crystal & space group & functional & result \\
\hline
Mg(ClO$_{4}$)$_{2}$·2H$_{2}$O & #12 & r²SCAN+rVV10 & electric field gradient V$_{zz}$ at Mg -1.69 ×10²¹ V/m²; Mg quadrupolar asymmetry parameter η$_{Q}$ 0.01; Mg NQCC (absolute value) 8.12 MHz; highest NQR transition frequency for Mg 2.43 MHz; electric field gradient V$_{zz}$ at H 4.16 ×10²¹ V/m²; H quadrupolar asymmetry parameter η$_{Q}$ 0.13 \\
NiRu$_{2}$ & #15 & DFT (r2SCAN) & electric field gradient V$_{zz}$ at Ni -1.82 ×10²¹ V/m²; Ni quadrupolar asymmetry parameter η$_{Q}$ 0.69; Ni NQCC (absolute value) 7.14 MHz; highest NQR transition frequency for Ni 3.84 MHz; electric field gradient V$_{zz}$ at Ru -3.05 ×10²¹ V/m²; Ru quadrupolar asymmetry parameter η$_{Q}$ 0.43 \\
double perovskite BiCl$_{6}$Cs$_{2}$Na & - & r²SCAN+rVV10 & electric field gradient V$_{zz}$ at Cs 0.00 ×10²¹ V/m²; electric field gradient V$_{zz}$ at Na 0.00 ×10²¹ V/m²; electric field gradient V$_{zz}$ at Bi 0.00 ×10²¹ V/m²; electric field gradient V$_{zz}$ at Cl 8.72 ×10²¹ V/m²; Cl quadrupolar asymmetry parameter η$_{Q}$ 0.00; Cl NQCC (absolute value) 17.2 MHz \\
Ag$_{2}$La$_{2}$O$_{2}$SeTe & #99 & DFT (r2SCAN) & electric field gradient V$_{zz}$ at Ag -1.71 ×10²¹ V/m²; Ag quadrupolar asymmetry parameter η$_{Q}$ 0.41; electric field gradient V$_{zz}$ at O -0.35 ×10²¹ V/m²; O quadrupolar asymmetry parameter η$_{Q}$ 0.11; O NQCC (absolute value) 0.216 MHz; highest NQR transition frequency for O 0.065 MHz \\